C-type Y2O3, nitrogen on the oxygen site adjacent to a vacant yttrium site, q = +2, 6-fold coordinated Y site, host Y–O bond lengths 2.25–2.33 Å by r²SCAN → Bader charge of Y (one atom 4.1 Å from the defect's centre) 2.21 e, Bader charge of O (one atom 5.3 Å from the defect's centre) -1.44 e